Zr3Nb3N4 (space group #155)
functional: r2SCAN
formation energy from the elements: -1.38 eV atom⁻¹

Na2LiIrBr6 (space group #164)
functional: PBEsol
formation energy from the elements: -1.11 eV atom⁻¹

Y2Ni4Si2AsP (space group Amm2)
functional: rMS-RPBEl
formation energy from the elements: -0.91 eV atom⁻¹

MoRh (space group #11)
functional: r2SCAN
formation energy from the elements: -0.19 eV atom⁻¹

InGaAl3As5 (space group #44)
functional: PET-OMAD-S (machine-learned potential)
formation energy from the elements: -0.35 eV atom⁻¹

InGa5AlP7 (space group #160)
functional: PBEsol
formation energy from the elements: -0.39 eV atom⁻¹

Cs2CaThSe4 (space group P2/m)
functional: PBEsol
formation energy from the elements: -1.68 eV atom⁻¹

BP (space group Fm-3m)
functional: PET-OMAD-S (machine-learned potential)
formation energy from the elements: 0.49 eV atom⁻¹
observed: BP (phase not stated): formation enthalpy = -27.6 kcal/mol (298 K, crystalline, fluorine bomb calorimetry)

BaCaAlAu2 (space group #119)
functional: r2SCAN
formation energy from the elements: -0.63 eV atom⁻¹

Co3Al2Si (space group #123)
functional: HSE06
formation energy from the elements: -0.50 eV atom⁻¹

InGa3As2P2 (space group #38)
functional: AM05
remark: doubtful: it includes the strain energy of another functional's geometry
formation energy from the elements: -0.30 eV atom⁻¹

CdHg2S3 (space group Cmc21)
functional: r2SCAN
formation energy from the elements: -0.42 eV atom⁻¹

MgCd2Pd3Zn2 (space group #71)
functional: PET-MAD-S 1.6 (machine-learned potential)
formation energy from the elements: -0.45 eV atom⁻¹

AgAlSe2 (space group #31)
functional: r²SCAN+rVV10
remark: doubtful: it includes the strain energy of another functional's geometry
formation energy from the elements: -0.60 eV atom⁻¹

Ti3Zn2CuGa6 (space group #12)
functional: r²SCAN+D3(BJ)-ATM
formation energy from the elements: -0.43 eV atom⁻¹

Hf2Ta3VC6 (space group P3m1)
functional: SG4
formation energy from the elements: -0.77 eV atom⁻¹